GeO4Ti (Cmmm), (010)-oriented surface, slab thickness = 6.4 Å; rigid-ion Morse (force field); surface energy γ: 1.59 J/m²
SrCu2O2 (I41/amd), N substituting for O, 12.5% N; r²SCAN; total spin magnetic moment of the cell: 1 μ_B; max. atomic spin moment m_s: 0.327 μ_B
rhenium ditelluride (Pa-3), (110)-oriented surface, slab thickness = 6.9 Å; GGA-PBEsol; surface energy γ: 1.14 J/m²
TiVO4 (Cmmm), (010) surface, 9.8 Å film; RPBE; vacuum work function: 5.09 eV
CrSe8Ta3, free-standing 2D crystal; LDA; E_f: -0.67 eV/atom
Ba3HfO9Ti2 (Pmm2), K_Ba (site 1 of 2), 1/6 substitution; PET-OMat-S+D3(BJ) (machine-learned potential); substitutional energy: 3.79 eV
B2 rhodium aluminide, (110)-oriented surface, slab thickness = 17.0 Å; r²SCAN; mean density of states in a window of roughly ±0.2 eV centred on E_F: 0.275 states/eV per atom
niobium(III) nitride, film with its surfaces parallel to the (11-20) planes, thickness ~9 Å, Ta replacing the outermost Nb atoms; LDA; vacuum work function: 4.72 eV
indium monoantimonide (Pmmn), (010)-oriented surface, slab thickness = 17.5 Å; PW91; computed band gap: 0.00 eV; vs experimental value: bulk InSb (ZnS type, F-43m): band gap = 0.17 eV (298 K)
GeN4SiSn (Pm), neutral Ge_Si (site 1 of 2), 28-atom host supercell; HSE06@PBE; computed maximum bandgap in the neighbourhood of the Fermi energy: 3.089 eV; computed energy separation between the highest filled and lowest empty states: 3.089 eV
AsKSn (P63mc), (10-10)-oriented surface, slab thickness = 14.2 Å; r²SCAN (remark: doubtful: the cells may differ in a second way, such as a distortion that only some of them made, so their differences needn't come from the stated change); vacuum work function: 3.40 eV
AlAs2Ga3Sb2 (P3m1); GGA-PBE (remark: without LO-TO splitting); top zone-centre optical mode: 315 cm-1